Crystal & Symmetry & System & Theory & Remark & Result \\
\hline
OZn & - & Cr$_\text{Zn}$ defect, charge +2, 2 unpaired electrons, no free-carrier scattering, 1e20 defects/cm³ & HSE06 (partly with r2SCAN force constants) + T-matrix and Boltzmann transport & the same calculation in r2SCAN missed its lab check on dopants that give free carriers; the defect's scattering is probably a little low; leaves out scattering by the defect's spin or reorientation & mean phonon-defect scattering rate from the force-constant change alone (1.5 THz) 1.2 ns⁻¹; mean phonon-defect scattering rate from the force-constant change alone (2 THz) 4.1 ns⁻¹; mean phonon-defect scattering rate from the force-constant change alone (3 THz) 50 ns⁻¹; mean phonon-defect scattering rate from the force-constant change alone (4 THz) 65 ns⁻¹ \\
a Si dangling bond (backed by one Ge, one O and one Si) near the interface of HfO2/SiO2 on Si0.5Ge0.5(001) strained to Si & - & 0.4 Å into the Si0.5Ge0.5 from interface 4, the lower (001) face of Si0.5Ge0.5 against SiO2, total charge 0, reaction: Si• + H2O → Si-OH + H & HSE06 hybrid DFT & one path at one site in one model; the released atom ends up bonded, not free; not checked against measurements & reverse barrier 1.61 eV \\
gaseous GaH(OMe)2 & - & name: hydridodimethoxogallium & binary-encounter-Bethe (BEB) theory on G0W0 levels//ωB97X-D3(BJ) & this method missed its lab check & peak total electron-impact ionization cross section 13.0 Å² \\
anatase O$_2$Ti & I4$_1$/amd & Al$_\text{Ti}$–N$_\text{O}$, charge +1, spin 1/2, about Cs symmetry & HSE06 hybrid DFT & - & net spin on all the Al atoms 0.00 electrons; net spin on all the N atoms 0.64 electrons; net spin on all the O atoms 0.34 electrons; net spin on all the Ti atoms 0.01 electrons \\
MgO & - & Ga$_\text{Mg}$–v$_\text{Mg}$, charge +1, spin 1, about C2v symmetry, nucleus: O with 5 Mg at 2.02 to 2.06 Å, 3.06 Å from the atom with the most spin, mean of 2 alike & HSE06 hybrid DFT & - & isotropic ¹⁷O hyperfine coupling a -3.34 MHz; axial ¹⁷O hyperfine coupling b (A∥ = a + 2b) -2.72 MHz; quadrupole coupling eQVzz/h of ¹⁷O -0.66 MHz; field-gradient asymmetry η 0.78; net spin on the atom (in its Voronoi cell) 0.059 electrons; net s spin on the atom (in its PAW sphere) 0.001 electrons \\
InAlP2 (P-4m2) with Ge on 1.56% of the P sites (3.4×10²⁰ cm⁻³) & - & ordered alloy, periodic array of neutral dopants, at the undoped r2SCAN lattice, no spin-orbit coupling & LAK on r2SCAN geometries & not checked against measurements & magnetic moment per dopant 1 μB; magnetic moment on Ge 0.21 μB; magnetic moment on Ge's neighbors 0.14 μB \\
non-crystalline In-Ga oxide of metal composition In:Ga = 2:1 & - & O atom (of a hydroxyl; neighbours In at 2.15 Å (which has 6 O), In at 2.16 Å (6 O); H at 0.969 Å; 0.97 Å from the defect) at interstitial H (charge +1; as a hydroxyl; nearest metals In at 2.5 Å, In at 2.6 Å, In at 2.8 Å, Ga at 2.9 Å and In at 3.0 Å) & LAK with a full core hole on r2SCAN geometries & such values missed their lab check; a learned potential made the glass; includes a lasting rearrangement of the glass & shift of the onset of the O K-edge absorption (relative to the same atom without the defect) 1.03 eV; shift of the centroid of the O K-edge absorption (relative to the same atom without the defect) 0.30 eV \\
amorphous In-Zn oxide (In:Zn = 2:1) & - & O atom (neighbours Zn at 1.91 Å (which has 4 O), Zn at 1.92 Å (4 O), In at 2.09 Å (5 O), Zn at 2.11 Å (5 O); 3.36 Å from the defect) at an O vacancy holding one H (charge -1; as H on metal; the missing O was bonded to 3 In; nearest metals In at 1.9 Å, In at 2.0 Å, In at 2.7 Å, Zn at 3.0 Å and Zn at 3.1 Å) & r2SCAN meta-GGA & not checked against measurements; a learned potential made the glass; it may ionize in a larger cell; metals trap two of the electrons, and in HSE06 such forms are almost never as stable as charge +1; without the cell's charged background, about 0.2 eV higher per unit of positive charge; with the core hole its sign may differ & initial-state O 1s binding-energy shift (relative to its element's mean in the defect-free film) -0.21 eV; initial-state O 1s binding-energy shift (relative to the same atom without the defect) 0.34 eV \\
a free-standing (112) film of 8 cation layers cut from tetragonal (P42/nmc) Hf0.5Zr0.5O2 & - & indexed on a 3.6 × 3.6 × 5.2 Å cell, Hf and Zr in alternate planes, with 2 H2O taken up on each face per 37 Å² cell & PBEsol on r2SCAN+rVV10 geometries & not checked against measurements; it may have no barrier to the lower form; sensitive to the arrangement of H; only metastable & magnitude of the difference between its faces' vacuum levels 0.42 eV \\
vitreous GeSe$_2$ & - & one HF molecule, at one cell's bottleneck, centred 2.07 Å from the nearest atom of the undisturbed glass, closest contact H to Se 2.05 Å, at the transition state & r2SCAN+rVV10 & a learned potential made the glass; a lower path may be missing & harmonic wavenumber of the guest with the glass held still (highest mode) 3290 cm-1; harmonic wavenumber of the guest with the glass held still (2nd highest mode) 540 cm-1; harmonic wavenumber of the guest with the glass held still (3rd highest mode) 510 cm-1; harmonic wavenumber of the guest with the glass held still (4th highest mode) 280 cm-1; harmonic wavenumber of the guest with the glass held still (5th highest mode) 70 cm-1 \\
vitreous GeSe & - & reaction Ge-Se + HCl → Ge-Cl + H-Se of one molecule with one Ge-Se bond, lowest found in a search over such bonds & r2SCAN+rVV10 & barely checked against measurements; a learned potential made the glass; probably about 0.2 eV too low, to judge by coupled cluster on molecules; the molecule may have easier ways to react; the attacked bond doesn't fully break & transition-state energy (relative to the free gas and the empty glass) 0.24 eV \\
4H-CSi & - & Tc$_\text{Si}$ defect, 4H polytype, charge +1, spin 1, on the quasi-cubic site of Si, about C3v symmetry, nucleus: Si with 4 C at 1.87 to 1.91 Å, 3.09 Å from the atom with the most spin, mean of 3 alike & HSE06 hybrid DFT & - & net spin on the atom (in its Voronoi cell) 0.019 electrons; net s spin on the atom (in its PAW sphere) 0.005 electrons; net p spin on the atom (in its PAW sphere) 0.011 electrons; net d spin on the atom (in its PAW sphere) 0.001 electrons \\
2H-MoSe2 (P63/mmc) with O on 2.08% of the Se sites (6.7×10²⁰ cm⁻³) & - & bulk layered crystal, periodic array of neutral dopants, at the undoped r2SCAN+rVV10 lattice, no spin-orbit coupling & r2SCAN on r2SCAN+rVV10 geometries & not checked against measurements & energy of the conduction valley at 0.25 of the way from K to H relative to the band edge (undoped host) 0.179 eV; change on doping in the energy of the conduction valley at 0.25 of the way from K to H relative to the band edge -0.047 eV; depth of the valence valley at K below the valence band edge (undoped host) 0.322 eV; change on doping in the depth of the valence valley at K below the valence band edge 0.062 eV \\
Ti$_3$AlC(001)/a-HfO$_2$/Ti$_3$AlC(001) stack & - & added O atom (bonded to 1 Al at 1.82 Å and 2 Hf at 2.00 to 2.13 Å; 1.8 Å into the amorphous HfO2 from the electrode's outer plane) at interstitial O (1.8 Å into the amorphous HfO2 from the electrode's outer plane) in a stack & PBEsol ΔSCF on r2SCAN geometries & atoms' shifts narrowly missed their lab check; one small model of the interface; the stack's own moments are left out; the shift's zero is unsure by a few tenths of an eV & core-level O 1s binding-energy shift (relative to the mean line 3 to 5.5 Å from the metal in the amorphous HfO2 without the defect) -0.40 eV; initial-state part of the O 1s shift (relative to the mean line 3 to 5.5 Å from the metal in the amorphous HfO2 without the defect) -0.31 eV; final-state (screening) part of the O 1s shift (relative to the mean line 3 to 5.5 Å from the metal in the amorphous HfO2 without the defect) -0.09 eV \\
adsorbate-free Ta (110) facet & - & surface Ta atom (bonded to 10 Ta, and to Mo and 2 Cl of the adsorbate; level with the adsorbate-free surface's top heavy atom; one of 2 alike) beside intact adsorbed MoCl5, coverage 0.81 per nm² & PBEsol ΔSCF on r2SCAN+rVV10 geometries & its lab check passed, but had no case like this; at best metastable, as a reacted form is lower & core-level Ta 4f7/2 binding energy (from the Fermi level, calibrated to one measured line) 22.05 eV; core-level Ta 4f7/2 binding-energy shift (relative to the substrate's own line) 0.48 eV \\
AlSb & - & Br$_\text{Sb}$ defect, with the pure elements as reservoirs & HSE06 hybrid DFT & not checked against measurements & formation energy with Fermi level in mid gap 1.57 eV; most stable charge with Fermi level in mid gap 2 e; formation energy with Fermi level at valence band top (charge +2) -0.19 eV; formation energy with Fermi level at valence band top (charge 0) 1.64 eV \\
amorphous InGaZnO_x (In/Ga/Zn molar ratio 3/2/1) & - & O atom (bonded to 2 In and 1 Ga at 1.89 to 2.16 Å), defect-free, quenched sample 8 & HSE06 on r2SCAN geometries & such values missed their lab check; a learned potential made the glass & quadrupole coupling C_Q of ¹⁷O 4.03 MHz \\
gaseous In(iPr)2 & - & name: diisopropylindium & binary-encounter-Bethe (BEB) theory on Hartree-Fock orbitals with an ωB97M-V threshold & this method missed its lab check & peak total electron-impact ionization cross section 21.1 Å² \\
amorphous InGaZnO4 of low density (5.24 g/cm³) & - & Zn atom (bonded to 4 O; 3.55 Å from the defect) at an O vacancy with one H 2.6 Å away (charge -1; as H on metal; the missing O was bonded to 2 In and 2 Zn; the metals nearest to the vacant site are In at 1.6 Å, In at 2.0 Å, Zn at 2.2 Å, Zn at 2.3 Å and Ga at 3.4 Å) & LAK on r2SCAN geometries & such values missed their lab check; a learned potential made the glass; metals trap two of the electrons, and in HSE06 such forms are almost never as stable as charge +1 & quadrupole coupling C_Q of ⁶⁷Zn -37.8 MHz \\
monoclinic O$_2$Zr & - & Pt$_\text{Zr}$ defect, charge +1, spin 1/2, about C1 symmetry, nucleus: Zr with 7 O at 2.03 to 2.38 Å, 2.38 Å from the atom with the most spin & HSE06 hybrid DFT & hardly checked against measurements for such a metal; the isotropic part is numerically unsure by about 3 MHz; the isotropic part lacks core polarization & isotropic ⁹¹Zr hyperfine coupling a 5.71 MHz \\
hydroxylated α-Al2O3(1-102), with 4.1 terminal OH and 4.1 bridging OH per nm² & - & ordered monolayer of the aminosilane C8H21NSi (O-H* + R-SiMe2(NMe2) → O-SiMe2R* + HNMe2, R = butyl), 2.74 molecules per nm², 2 per cell & r2SCAN+rVV10 on rev-vdW-DF2 geometries & not checked against measurements & reaction energy per molecule (from the uncoated surface and the gas, negative if favourable) -1.16 eV \\
gaseous NBr & - & name: nitrogen monobromide & binary-encounter-Bethe (BEB) theory on G0W0 levels//ωB97X-D3(BJ) & not checked against measurements & total electron-impact ionization cross section at 12 eV 0.121 Å²; total electron-impact ionization cross section at 15 eV 0.752 Å²; total electron-impact ionization cross section at 20 eV 2.10 Å²; total electron-impact ionization cross section at 30 eV 3.89 Å²; total electron-impact ionization cross section at 50 eV 5.34 Å²; total electron-impact ionization cross section at 70 eV 5.62 Å² \\
Nb4N3 & I4/mmm & dissolved Mn, rich limits set by the pure elements or spontaneous vacancies, ignoring other compounds & optB86b-vdW on r2SCAN geometries & not checked against measurements; this route is in doubt & equilibrium activation energy of diffusion as an interstitial, from its most stable site (Nb-rich) 4.49 eV; equilibrium activation energy of diffusion as an interstitial, from its most stable site (N-rich) 6.51 eV \\
bare (0001) facet of β-phase Si$_3$N$_4$ & - & band of the antisymmetric Si-N stretch of N bonded to three Si (mixed with the skeletal bend at Si bonded to three C and N; the higher in wavenumber of 2 such; one mode per cell) at the reacting site after the step SiMe3(NMe2) → SiMe3* + NMe2*, 1.5 nm² cell & rev-vdW-DF2 & the product may have lower forms & mean length of the stretching bonds 1.758 Å \\
non-crystalline In-Ga oxide of metal composition In:Ga = 1:2 & - & In atom (bonded to 5 O; 3.43 Å from the defect) at interstitial H (charge +1; as a hydroxyl; nearest metals Ga at 2.3 Å, Ga at 2.7 Å, In at 2.7 Å, Ga at 2.8 Å and Ga at 2.9 Å) & r2SCAN meta-GGA & such values missed their lab check, which had only other elements; a learned potential made the glass; includes a lasting rearrangement of the glass & quadrupole coupling C_Q of ¹¹⁵In 175 MHz; field-gradient asymmetry η 0.80 \\
Si(100)-(2×1) with one Br on each dimer atom and adsorbed SiH$_2$Cl$_2$ & - & coverage 0.85 per nm², intact & ωB97M-V//r2SCAN+rVV10 & not checked against measurements & adsorption energy (negative if bound) -0.31 eV \\
β-Ga$_2$O$_3$(010) (clean surface) & - & etch step HCl(g) → Cl (on 2 Ga) + H (on 1 O) (HCl splitting its H-Cl bond, starting over Ga and O), 1.37 nm² cell & HSE06-D3(BJ)//r2SCAN+rVV10 & the surface is metastable, as it has a lower form & theoretical gap of the thin slab with its surface states (before the step) 3.06 eV; highest occupied level of the slab (before the step, relative to vacuum) -7.21 eV; lowest unoccupied level of the slab (before the step, relative to vacuum) -4.16 eV; theoretical gap of the thin slab with its surface states (with the products adsorbed) 3.09 eV \\
interstitial O near the interfaces of SiO$_2$ on 4H-SiC(0001) and (000-1) & - & 2.0 Å into the amorphous SiO2 from interface 2, the C face, (000-1), of 4H-SiC against SiO2, bonded to 1 O + 1 Si at charge 0, bonded to 2 Si at charge -2 & HSE06 hybrid DFT & one site in one model; its rebonding leaves an atom further out short of a bond; its depth differs with its charge; this method missed its lab check & isotropic C-13 hyperfine coupling of the atom with the most spin (charge state -1) 106.0 MHz \\
an O vacancy in amorphous In-Sn oxide (In:Sn = 9:1) & - & mean over sites & HSE06 (relaxed in HSE06) & a learned potential made the glass; not checked against measurements; the RPA puts such levels lower in energy; some of its traps are shallow in r2SCAN, and may ionise in a larger cell; leaves out sites that trap nothing; at some sites another trap is over 1 eV lower & transition level below conduction band (+2/0) -0.93 eV; transition level below conduction band (+2/0, after any downhill hop at each charge) -1.07 eV \\
Rh(C2H4)2Cp adsorbed on Rh(211) precovered with 1.7 (Cp) per nm² & - & 1.78 nm² cell & r2SCAN+rVV10//rev-vdW-DF2 & the same calculation in rev-vdW-DF2 missed its lab check on clean surfaces; the search may have missed a lower arrangement of the layer; the slab's lower magnetic state isn't used & formation energy (against Rh(C2H4)2Cp(g)) -3.27 eV; change in adsorption energy from the clean surface (positive if weaker) 0.22 eV \\
gas-phase Y(NCO)2⁺ production via e⁻ + Y(NCO)3 → Y(NCO)2⁺ + NCO + 2e⁻ & - & - & r2SCAN-D4//ωB97X-D3(BJ) & not checked against measurements & thermochemical threshold energy at 0 K 11.46 eV \\
GaN & - & Mn$_\text{Ga}$–Zn$_\text{Ga}$, charge -1, spin 2, about Cs symmetry, nucleus: N with 1 Mn at 1.89 Å, 2 Ga at 1.91 Å and 1 Zn at 2.09 Å, 1.89 Å from the atom with the most spin & HSE06 hybrid DFT & - & principal ¹⁴N hyperfine value (smallest in size) 0.16 MHz; principal ¹⁴N hyperfine value (middle in size) 0.95 MHz; principal ¹⁴N hyperfine value (largest in size) -5.77 MHz; core-polarization part of the isotropic ¹⁴N hyperfine coupling 1.39 MHz \\